1. O vacancy with added F near the amorphous SiO$_{2}$/amorphous InGaZnO$_{4}$ interface (model 2), 1.7 Å into the a-SiO$_{2}$ from interface 1: HISS (remark: one site in one model; includes a wider rearrangement of the stack; a nearby site is lower; a lower state of another sort isn't counted; not checked against measurements) passivation reaction energy referenced to F$_{2}$ molecules, with the Fermi level at mid-gap of amorphous InGaZnO$_{4}$ (negative = exothermic) -4.68 eV, reaction energy of passivation by HF with release of 1/2 H$_{2}$, Fermi level at midgap of amorphous InGaZnO$_{4}$ (negative = exothermic) -1.64 eV